First-principles data

| Compound | Symmetry | Theory | Result |
|---|---|---|---|
| Y3Pd4Sn | Pm | r²SCAN | mean Bader charge (Y) 1.68 e; mean Bader charge (Pd) -1.29 e; mean Bader charge (Sn) 0.12 e |
| G-phase Ti6Ni16Si7 | - | r²SCAN | mean Bader charge (Ti) 1.42 e; mean Bader charge (Ni) -0.66 e; mean Bader charge (Si) 0.28 e |